Relaxed structures from a DFT study of SiH3CH3 adsorbed on Si-terminated tetragonal MoSi2(112) precovered with 16.9 F per nm²

They can include metastable forms and reference structures, such as a clean host or a free molecule. Learned potentials proposed many of the starting structures, and made any amorphous part.

A slab (CF21H6Mo24Si61), relaxed in rev-vdW-DF2 with the first 48 atoms held:
113
Lattice="12.8556 0 0 -3.222 9.6417 0 0 0 27.5" pbc="T T F"
Si 3.178 3.18 6
Si 9.606 3.18 6
Si -0.039 6.394 6
Si 6.389 6.394 6
Si 3.172 9.608 6
Si 9.6 9.608 6
Si 5.609 2.397 6.673
Si 12.036 2.397 6.673
Si 2.392 5.611 6.673
Si 8.82 5.611 6.673
Si -0.825 8.825 6.673
Si 5.603 8.825 6.673
Mo 1.581 1.583 7.321
Mo 8.009 1.583 7.321
Mo 4.793 4.797 7.321
Mo 11.22 4.797 7.321
Mo 1.576 8.011 7.321
Mo 8.004 8.011 7.321
Si 3.982 0.769 7.968
Si 10.41 0.769 7.968
Si 0.765 3.983 7.968
Si 7.193 3.983 7.968
Si 3.977 7.197 7.968
Si 10.404 7.197 7.968
Si 3.196 3.199 8.641
Si 9.624 3.199 8.641
Si -0.02 6.413 8.641
Si 6.407 6.413 8.641
Si 3.191 9.627 8.641
Si 9.619 9.627 8.641
Mo 5.597 2.385 9.289
Mo 12.024 2.385 9.289
Mo 2.38 5.599 9.289
Mo 8.808 5.599 9.289
Mo -0.836 8.813 9.289
Mo 5.591 8.813 9.289
Si 1.57 1.571 9.937
Si 7.997 1.571 9.937
Si 4.781 4.785 9.937
Si 11.209 4.785 9.937
Si 1.564 7.999 9.937
Si 7.992 7.999 9.937
Si 4 0.787 10.609
Si 10.428 0.787 10.609
Si 0.784 4.001 10.609
Si 7.212 4.001 10.609
Si 3.995 7.215 10.609
Si 10.423 7.215 10.609
Mo 3.167 3.168 11.218
Mo 9.606 3.181 11.213
Mo -0.046 6.402 11.222
Mo 6.379 6.395 11.242
Mo 3.188 9.603 11.219
Mo 9.592 9.608 11.189
Si 5.626 2.309 11.9
Si 11.979 2.415 12.02
Si 2.301 5.616 11.999
Si 8.762 5.567 12.016
Si -0.804 8.778 11.976
Si 5.555 8.765 12.082
Si 8.06 1.596 12.435
Si 11.217 4.829 12.448
Si 4.737 4.782 12.486
Si 1.63 8.049 12.486
Si 8.028 8.072 12.49
Si 1.562 1.561 12.671
Mo 4.041 0.796 13.137
Mo 7.183 3.965 13.211
Mo 0.792 4.051 13.246
Mo -2.418 7.261 13.173
Mo 10.461 0.853 13.262
Mo 3.991 7.172 13.264
Si 3.161 3.162 13.707
Si 9.597 9.594 13.68
Si -0.578 5.858 14.332
Si 2.717 9.217 14.355
Si 8.929 2.539 14.482
Si 5.461 2.569 14.492
Si 5.767 5.59 14.475
F 7.157 0.587 14.882
Si 8.449 5.007 15.02
F 9.255 6.46 14.966
Si -1.138 8.359 14.998
F 2.948 0.129 15.066
F -0.059 2.964 15.132
F 9.914 4.055 15.119
F 2.943 6.198 15.104
F 0.32 7.363 15.09
Si 5.337 8.148 15.116
F 6.388 9.436 15.107
F 6.735 7.09 15.288
Si 11.742 1.7 15.401
Si 1.962 4.896 15.433
F -1.151 5.504 15.803
F 2.205 8.8 15.829
F 8.538 2.196 16.004
F 5.233 5.211 15.951
F -0.101 0.647 16.127
F 5.413 2.399 16.083
F 2.858 3.784 16.203
F -1.62 8.24 16.503
F 8.048 5.006 16.558
F 4.864 8.161 16.628
F 10.994 2.224 16.704
F 1.197 5.464 16.71
H 8.203 8.042 17.273
H 10.603 6.64 18.531
Si 8.508 7.974 18.737
H 9.205 5.587 18.863
C 9.672 6.551 19.109
H 9.11 9.283 19.127
H 7.21 7.811 19.457
H 9.934 6.539 20.176

A slab (CF21H6Mo24Si61), relaxed in rev-vdW-DF2 with the first 48 atoms held:
113
Lattice="12.8556 0 0 -3.222 9.6417 0 0 0 27.5" pbc="T T F"
Si 3.178 3.18 6
Si 9.606 3.18 6
Si -0.039 6.394 6
Si 6.389 6.394 6
Si 3.172 9.608 6
Si 9.6 9.608 6
Si 5.609 2.397 6.673
Si 12.036 2.397 6.673
Si 2.392 5.611 6.673
Si 8.82 5.611 6.673
Si -0.825 8.825 6.673
Si 5.603 8.825 6.673
Mo 1.581 1.583 7.321
Mo 8.009 1.583 7.321
Mo 4.793 4.797 7.321
Mo 11.22 4.797 7.321
Mo 1.576 8.011 7.321
Mo 8.004 8.011 7.321
Si 3.982 0.769 7.968
Si 10.41 0.769 7.968
Si 0.765 3.983 7.968
Si 7.193 3.983 7.968
Si 3.977 7.197 7.968
Si 10.404 7.197 7.968
Si 3.196 3.199 8.641
Si 9.624 3.199 8.641
Si -0.02 6.413 8.641
Si 6.407 6.413 8.641
Si 3.191 9.627 8.641
Si 9.619 9.627 8.641
Mo 5.597 2.385 9.289
Mo 12.024 2.385 9.289
Mo 2.38 5.599 9.289
Mo 8.808 5.599 9.289
Mo -0.836 8.813 9.289
Mo 5.591 8.813 9.289
Si 1.57 1.571 9.937
Si 7.997 1.571 9.937
Si 4.781 4.785 9.937
Si 11.209 4.785 9.937
Si 1.564 7.999 9.937
Si 7.992 7.999 9.937
Si 4 0.787 10.609
Si 10.428 0.787 10.609
Si 0.784 4.001 10.609
Si 7.212 4.001 10.609
Si 3.995 7.215 10.609
Si 10.423 7.215 10.609
Mo 3.166 3.172 11.24
Mo 9.593 3.182 11.229
Mo -0.035 6.388 11.231
Mo 6.39 6.398 11.243
Mo 3.169 9.607 11.226
Mo 9.611 9.614 11.272
Si -0.822 8.755 11.913
Si 5.541 8.795 11.941
Si 5.543 2.355 12.02
Si 11.951 2.397 11.994
Si 8.8 5.542 12.025
Si 2.348 5.536 12.052
Si 1.569 1.591 12.449
Si 7.974 1.617 12.429
Si 1.624 8.005 12.43
Si 7.992 7.97 12.432
Si -1.606 4.816 12.471
Si 4.811 4.82 12.469
Mo 3.972 0.741 13.23
Mo 10.379 0.777 13.203
Mo 7.215 4.033 13.241
Mo -2.384 7.242 13.172
Mo 4.022 7.257 13.192
Mo 0.776 3.972 13.266
Si 9.353 9.323 13.795
Si -0.497 5.936 14.332
Si 5.968 6.025 14.278
Si 9.011 2.498 14.384
Si 2.676 9.013 14.387
Si 2.554 2.378 14.451
Si -0.639 8.697 14.552
Si 5.779 8.733 14.573
F 0.553 7.23 14.949
F 6.043 3.187 15.017
F 3.059 6.299 15.023
F 9.437 6.464 15.041
F 7.014 7.388 15
F 6.739 0.875 15.147
Si 5.211 1.754 15.071
F -0.386 2.959 15.077
F 10.026 4.069 15.139
Si 2.146 4.922 15.099
Si 8.593 5.032 15.055
Si 11.521 1.599 15.202
F 3.548 3.932 15.28
F 0.032 0.506 15.48
F -0.973 5.568 15.832
F 5.491 5.639 15.776
F 2.038 2.059 15.945
F 8.569 2.26 15.921
F 2.362 8.569 15.913
F -0.969 8.848 16.115
F 5.441 8.97 16.128
F 4.823 1.722 16.607
F 1.652 4.979 16.604
F 8.134 5.021 16.572
F 11.065 1.671 16.715
H 4.052 7.202 17.634
H 4.27 4.152 18.088
C 3.8 6.841 18.641
H 2.709 6.71 18.693
H 6.17 5.404 18.908
Si 4.691 5.235 19.028
H 4.082 7.625 19.357
H 4.38 4.783 20.416

A slab (CF21H6Mo24Si61), relaxed in rev-vdW-DF2 with the first 48 atoms held:
113
Lattice="12.8556 0 0 -3.222 9.6417 0 0 0 27.5" pbc="T T F"
Si 3.178 3.18 6
Si 9.606 3.18 6
Si -0.039 6.394 6
Si 6.389 6.394 6
Si 3.172 9.608 6
Si 9.6 9.608 6
Si 5.609 2.397 6.673
Si 12.036 2.397 6.673
Si 2.392 5.611 6.673
Si 8.82 5.611 6.673
Si -0.825 8.825 6.673
Si 5.603 8.825 6.673
Mo 1.581 1.583 7.321
Mo 8.009 1.583 7.321
Mo 4.793 4.797 7.321
Mo 11.22 4.797 7.321
Mo 1.576 8.011 7.321
Mo 8.004 8.011 7.321
Si 3.982 0.769 7.968
Si 10.41 0.769 7.968
Si 0.765 3.983 7.968
Si 7.193 3.983 7.968
Si 3.977 7.197 7.968
Si 10.404 7.197 7.968
Si 3.196 3.199 8.641
Si 9.624 3.199 8.641
Si -0.02 6.413 8.641
Si 6.407 6.413 8.641
Si 3.191 9.627 8.641
Si 9.619 9.627 8.641
Mo 5.597 2.385 9.289
Mo 12.024 2.385 9.289
Mo 2.38 5.599 9.289
Mo 8.808 5.599 9.289
Mo -0.836 8.813 9.289
Mo 5.591 8.813 9.289
Si 1.57 1.571 9.937
Si 7.997 1.571 9.937
Si 4.781 4.785 9.937
Si 11.209 4.785 9.937
Si 1.564 7.999 9.937
Si 7.992 7.999 9.937
Si 4 0.787 10.609
Si 10.428 0.787 10.609
Si 0.784 4.001 10.609
Si 7.212 4.001 10.609
Si 3.995 7.215 10.609
Si 10.423 7.215 10.609
Mo 3.17 3.16 11.193
Mo -0.057 6.393 11.225
Mo 6.374 6.388 11.245
Mo 3.172 9.604 11.24
Mo 9.606 9.616 11.244
Mo 9.619 3.192 11.274
Si 12.049 2.354 11.931
Si 5.611 2.334 11.962
Si 2.312 5.605 11.975
Si 8.739 5.618 11.993
Si -0.871 8.772 12.019
Si 5.567 8.757 12.026
Si 1.57 8.019 12.446
Si 7.998 1.55 12.451
Si 1.641 1.604 12.503
Si 4.707 4.728 12.538
Si 11.207 4.826 12.455
Si 8.018 8.04 12.475
Mo 4.039 0.796 13.194
Mo 10.488 0.827 13.171
Mo 0.774 3.984 13.217
Mo 7.221 4.023 13.207
Mo 3.979 7.222 13.248
Mo 10.411 7.237 13.241
Si 3.196 3.154 13.704
Si 9.384 2.904 13.791
Si 5.789 5.779 14.33
Si 2.664 9.015 14.331
Si 9.161 9.222 14.296
Si -0.587 5.692 14.395
Si -0.555 2.302 14.568
F 2.956 0.002 15.036
F 9.388 0.047 15.031
F 0.615 0.941 15.012
Si 5.311 1.798 15.055
F 6.234 3.158 15.099
Si 8.435 4.966 15.148
F 2.886 6.082 15.054
F 9.312 6.354 15.084
Si -1.105 8.213 15.061
Si 5.345 8.249 15.057
F 6.824 0.869 15.169
F 0.328 7.235 15.151
F 6.782 7.306 15.217
F 9.771 3.894 15.425
Si 1.943 4.732 15.382
F 5.303 5.39 15.824
F 2.222 8.623 15.84
F 8.698 8.87 15.81
F -1.205 5.416 15.862
F 11.878 2.496 16.111
F 2.977 3.721 16.147
F 4.807 1.707 16.552
F 7.885 4.99 16.634
F -1.542 8.197 16.585
F 4.867 8.243 16.573
F 1.186 5.248 16.69
H 8.583 1.917 16.878
H 11.066 0.524 17.973
Si 9.055 1.953 18.302
H 9.747 3.259 18.503
H 6.451 9.193 18.51
C 10.197 0.508 18.645
H 7.838 1.91 19.165
H 10.566 0.549 19.68

A slab (CF21H6Mo24Si61), relaxed in rev-vdW-DF2 with the first 48 atoms held:
113
Lattice="12.8556 0 0 -3.222 9.6417 0 0 0 27.5" pbc="T T F"
Si 3.178 3.18 6
Si 9.606 3.18 6
Si -0.039 6.394 6
Si 6.389 6.394 6
Si 3.172 9.608 6
Si 9.6 9.608 6
Si 5.609 2.397 6.673
Si 12.036 2.397 6.673
Si 2.392 5.611 6.673
Si 8.82 5.611 6.673
Si -0.825 8.825 6.673
Si 5.603 8.825 6.673
Mo 1.581 1.583 7.321
Mo 8.009 1.583 7.321
Mo 4.793 4.797 7.321
Mo 11.22 4.797 7.321
Mo 1.576 8.011 7.321
Mo 8.004 8.011 7.321
Si 3.982 0.769 7.968
Si 10.41 0.769 7.968
Si 0.765 3.983 7.968
Si 7.193 3.983 7.968
Si 3.977 7.197 7.968
Si 10.404 7.197 7.968
Si 3.196 3.199 8.641
Si 9.624 3.199 8.641
Si -0.02 6.413 8.641
Si 6.407 6.413 8.641
Si 3.191 9.627 8.641
Si 9.619 9.627 8.641
Mo 5.597 2.385 9.289
Mo 12.024 2.385 9.289
Mo 2.38 5.599 9.289
Mo 8.808 5.599 9.289
Mo -0.836 8.813 9.289
Mo 5.591 8.813 9.289
Si 1.57 1.571 9.937
Si 7.997 1.571 9.937
Si 4.781 4.785 9.937
Si 11.209 4.785 9.937
Si 1.564 7.999 9.937
Si 7.992 7.999 9.937
Si 4 0.787 10.609
Si 10.428 0.787 10.609
Si 0.784 4.001 10.609
Si 7.212 4.001 10.609
Si 3.995 7.215 10.609
Si 10.423 7.215 10.609
Mo 3.167 3.168 11.218
Mo 9.606 3.181 11.213
Mo -0.046 6.402 11.222
Mo 6.379 6.395 11.242
Mo 3.188 9.603 11.219
Mo 9.592 9.608 11.189
Si 5.626 2.309 11.9
Si 11.979 2.415 12.02
Si 2.3 5.616 11.999
Si 8.762 5.567 12.015
Si -0.804 8.777 11.976
Si 5.556 8.765 12.082
Si 8.06 1.597 12.435
Si 11.217 4.829 12.449
Si 4.737 4.782 12.485
Si 1.63 8.049 12.486
Si 8.029 8.073 12.491
Si 1.562 1.56 12.671
Mo 4.042 0.796 13.137
Mo 0.793 4.05 13.247
Mo 7.183 3.965 13.21
Mo -2.418 7.261 13.173
Mo 10.46 0.854 13.262
Mo 3.992 7.172 13.264
Si 3.161 3.162 13.706
Si 9.598 9.596 13.681
Si -0.578 5.856 14.333
Si 2.718 9.217 14.355
Si 8.928 2.54 14.481
Si 5.462 2.568 14.492
Si 5.766 5.59 14.475
F 7.156 0.588 14.882
Si 8.447 5.008 15.018
F 9.254 6.461 14.966
Si -1.138 8.36 14.997
F 2.95 0.129 15.065
F -0.042 2.946 15.133
F 9.913 4.057 15.114
F 2.943 6.198 15.104
F 0.319 7.362 15.09
Si 5.339 8.147 15.118
F 6.388 9.437 15.108
F 6.737 7.092 15.293
Si 11.736 1.701 15.404
Si 1.961 4.896 15.433
F -1.151 5.501 15.805
F 2.205 8.799 15.829
F 8.539 2.197 16.003
F 5.233 5.211 15.951
F -0.141 0.625 16.141
F 5.413 2.399 16.083
F 2.859 3.784 16.202
F -1.619 8.243 16.502
F 8.046 5.002 16.555
F 4.864 8.162 16.629
F 10.995 2.252 16.701
F 1.198 5.463 16.711
H 8.235 7.949 17.343
H 10.678 6.454 18.403
Si 8.652 7.859 18.778
H 9.277 5.45 18.851
C 9.795 6.398 19.055
H 9.325 9.146 19.128
H 7.411 7.732 19.598
H 10.143 6.377 20.097

A slab (CF21H6Mo24Si61), relaxed in rev-vdW-DF2 with the first 48 atoms held:
113
Lattice="12.8556 0 0 -3.222 9.6417 0 0 0 27.5" pbc="T T F"
Si 3.178 3.18 6
Si 9.606 3.18 6
Si -0.039 6.394 6
Si 6.389 6.394 6
Si 3.172 9.608 6
Si 9.6 9.608 6
Si 5.609 2.397 6.673
Si 12.036 2.397 6.673
Si 2.392 5.611 6.673
Si 8.82 5.611 6.673
Si -0.825 8.825 6.673
Si 5.603 8.825 6.673
Mo 1.581 1.583 7.321
Mo 8.009 1.583 7.321
Mo 4.793 4.797 7.321
Mo 11.22 4.797 7.321
Mo 1.576 8.011 7.321
Mo 8.004 8.011 7.321
Si 3.982 0.769 7.968
Si 10.41 0.769 7.968
Si 0.765 3.983 7.968
Si 7.193 3.983 7.968
Si 3.977 7.197 7.968
Si 10.404 7.197 7.968
Si 3.196 3.199 8.641
Si 9.624 3.199 8.641
Si -0.02 6.413 8.641
Si 6.407 6.413 8.641
Si 3.191 9.627 8.641
Si 9.619 9.627 8.641
Mo 5.597 2.385 9.289
Mo 12.024 2.385 9.289
Mo 2.38 5.599 9.289
Mo 8.808 5.599 9.289
Mo -0.836 8.813 9.289
Mo 5.591 8.813 9.289
Si 1.57 1.571 9.937
Si 7.997 1.571 9.937
Si 4.781 4.785 9.937
Si 11.209 4.785 9.937
Si 1.564 7.999 9.937
Si 7.992 7.999 9.937
Si 4 0.787 10.609
Si 10.428 0.787 10.609
Si 0.784 4.001 10.609
Si 7.212 4.001 10.609
Si 3.995 7.215 10.609
Si 10.423 7.215 10.609
Mo 3.17 3.16 11.193
Mo -0.057 6.393 11.226
Mo 6.374 6.388 11.245
Mo 3.173 9.604 11.24
Mo 9.606 9.616 11.244
Mo 9.619 3.192 11.274
Si 12.049 2.354 11.931
Si 5.611 2.334 11.962
Si 2.312 5.604 11.974
Si 8.739 5.618 11.993
Si -0.871 8.772 12.019
Si 5.567 8.757 12.025
Si 1.569 8.019 12.446
Si 1.641 1.604 12.503
Si 7.998 1.55 12.451
Si 4.708 4.728 12.538
Si 11.206 4.825 12.455
Si 8.018 8.04 12.475
Mo 4.039 0.796 13.194
Mo 10.488 0.828 13.171
Mo 0.774 3.984 13.217
Mo 7.221 4.023 13.207
Mo 3.978 7.222 13.248
Mo 10.41 7.236 13.241
Si 3.196 3.154 13.703
Si 9.384 2.905 13.791
Si 5.789 5.779 14.33
Si 2.664 9.016 14.33
Si 9.161 9.222 14.297
Si -0.588 5.692 14.394
Si -0.556 2.302 14.567
F 2.956 0.002 15.036
F 9.387 0.047 15.03
F 0.614 0.94 15.011
Si 5.311 1.798 15.055
F 6.234 3.158 15.1
F 2.886 6.082 15.053
F 9.313 6.353 15.084
Si -1.105 8.214 15.061
Si 5.344 8.249 15.056
F 6.825 0.869 15.168
Si 8.435 4.965 15.15
F 0.328 7.235 15.152
F 6.782 7.306 15.216
F 9.766 3.892 15.432
Si 1.944 4.732 15.381
F 5.302 5.39 15.824
F 2.222 8.623 15.839
F 8.697 8.87 15.811
F -1.205 5.414 15.861
F 11.878 2.496 16.11
F 2.978 3.721 16.146
F 4.808 1.706 16.552
F 7.882 4.994 16.635
F -1.543 8.197 16.585
F 4.866 8.243 16.572
F 1.186 5.247 16.689
H 8.568 1.923 16.883
H 11.062 0.554 17.978
Si 9.027 1.945 18.312
H 9.697 3.259 18.538
H 6.46 9.193 18.496
C 10.189 0.515 18.645
H 7.802 1.872 19.162
H 10.553 0.55 19.682
